DFT results

compound; space group; system; method; density of states within about 0.2 eV of the Fermi energy [states/eV per atom]; Fermi velocity averaged over the Fermi surface [10⁵ m/s]; spin polarisation in the vicinity of the Fermi level [%]; largest atomic spin magnetic moment [μB]
TiN; P-6m2; on the lattice of MoN; LDA; 0.980; 2.360; 2.09; 0.143